* GaAsO4 (P-42_1m): r2SCAN+rVV10 density 6.14 g/cm³, cohesive energy 4.60 eV/atom [observed: GaAsO4 (hexagonal, P3121): density 4.2 g/cm³]
* Gd2RuO6 (P212121): DFT-HSE06 calculated least direct gap 1.46 eV
* LiHCO3 (P21/c): r2SCAN+rVV10 bulk modulus 53 GPa
* (110)-oriented ordered Sn0.1Si0.9 surface (I-4): DFT-r2SCAN surface energy 1.4 J/m²
* Ca2ZrO3 (P6_3/mmc): DFT-r2SCAN energy of formation -3.0 eV per atom
* Hf2WTe2 (I4/mmm): r2SCAN+rVV10 energy of formation -0.5 eV per atom
* Hf2GeO5 (P2_1/c): DFT-HSE06 calculated band gap 3.6 eV
* Mo2N3 (P6_3/mcm), no spin: r2SCAN+rVV10 energy of formation -0.6 eV per atom
* RhBi2 (P-1): r2SCAN+rVV10 energy of formation -0.2 eV per atom
* NiCuZn2 (Fm-3m): DFT-r2SCAN energy of formation -0.2 eV per atom
* Ca3Cr2O8 (R-3c): DFT-r2SCAN largest atomic moment 0.75 μB, magnetisation 0.14 T, lead of parallel spins over the best other order 2 meV per magnetic atom
* K2ZnZrSe4 (Pmn21): r2SCAN+rVV10 volume 27 Å³ per atom